Simulation summary

Q: What does r2SCAN+rVV10 give for a freestanding (010)-oriented HfO₂ thin film 6 cation layers thick, cut from the ferroelectric orthorhombic Pca2_1 phase (polar axis along c, 1 O per surface replaced by 2 F each, per 26 Å² cell) (remark: not checked against measurements)?
A: The bond length averaged over surface fluorine atoms attached to 1 cation is 1.91 Å, the average Bader charge of surface F bonded to 1 cation is -0.69 e, the mean bond length of surface fluorine with 2 cation neighbours is 2.09 Å, the average Bader charge of 2-fold coordinated surface F is -0.74 e, the mean bond length of surface oxygen with 2 cation neighbours is 1.96 Å and the average Bader charge of 2-fold coordinated surface O is -1.20 e.

Q: What does r2SCAN+rVV10 give for a free-standing (100) film of 8 cation layers cut from tetragonal (P42/nmc) ZrO2 (indexed on a 3.6 × 3.6 × 5.2 Å cell, with 1 HF taken up on each face per 37 Å² cell) (remark: not checked against measurements)?
A: The bond length averaged over surface fluorine atoms attached to 1 cation is 1.93 Å, the average Bader charge of surface F bonded to 1 cation is -0.72 e, the mean bond length of surface oxygen with 3 cation neighbours is 2.11 Å, the average Bader charge of 3-fold coordinated surface O is -1.31 e, the mean metal–ligand bond length of surface OH species attached to 2 metal centres is 2.25 Å and the avg. OH Bader charge (at the surface, bound to 2 cations) is -0.71 e.

Task: estimate the r2SCAN+rVV10 result for a free-standing Hf₀.₅Zr₀.₅O₂ slab (parent phase: tetragonal P42/nmc, orientation: (112), cation layers: 8) (3 HF adsorbed on each side of the slab per 37 Å² cell, Hf and Zr on alternating planes, indexed to a 3.6 × 3.6 × 5.2 Å bulk cell) (remark: not checked against measurements; it may have no barrier to the lower form; only metastable).
Answer: bond length averaged over surface fluorine atoms attached to 1 cation 1.99 Å, average Bader charge of surface F bonded to 1 cation -0.75 e, mean bond length of surface fluorine with 2 cation neighbours 2.20 Å, average Bader charge of 2-fold coordinated surface F -0.77 e, mean bond length of surface oxygen with 3 cation neighbours 2.07 Å and average Bader charge of 3-fold coordinated surface O -1.30 e

Task: estimate the r2SCAN+rVV10 result for the 6-cation-layer unsupported (112) slab of anatase TiO₂ (space group I41/amd) (1 HF(ads) per side per cell, cell area 29 Å²) (remark: not checked against measurements).
Answer: bond length averaged over surface fluorine atoms attached to 1 cation 1.84 Å, average Bader charge of surface F bonded to 1 cation -0.69 e, mean bond length of surface oxygen with 2 cation neighbours 1.83 Å, average Bader charge of 2-fold coordinated surface O -1.03 e, mean bond length of surface oxygen with 3 cation neighbours 1.96 Å and average Bader charge of 3-fold coordinated surface O -1.15 e